DFT results

## orthorhombic CdPd2PtO6 in Cmmm
HSE results
computed band gap: 0.44 eV

## ghiaraite (CaCl2·4H2O)
r2SCAN+rVV10 results
computed band gap: 5.87 eV

## ZrRhPt6 in P4/mmm
r²SCAN results
computed band gap: 0.00 eV

## Cs2VCl3F in Immm
HSE results
computed band gap: 3.98 eV

## NdOsO4 in Pna21
HSE results
remark: 4f levels left out
computed band gap: 2.10 eV

## Ba2InGa3Sn4 in P-4m2
HSE results
computed band gap: 0.00 eV

## orthorhombic BiPtCr2O8 in Cmmm
r2SCAN+U results
computed band gap: 0.00 eV

## Ba2MgGa2P4 in C2/m
HSE results
computed band gap: 0.91 eV

## triclinic BiZrCl2 in P-1
r2SCAN+rVV10 results
computed band gap: 0.45 eV

## orthorhombic BaLa2Te4 in Cmcm
HSE results
computed band gap: 1.30 eV

## Li3Ca2MoO6 in C2/m
HSE results
computed band gap: 1.84 eV

## monoclinic AgBiSnTe3 in P2_1/m
r2SCAN+rVV10 results
computed band gap: 0.64 eV